1. HfSeS [C2/m]: PBE+D3(BJ) mean S–neighbor distance (3 nearest neighbors) 2.536 Å, mean Se–neighbor distance (3 nearest neighbors) 2.674 Å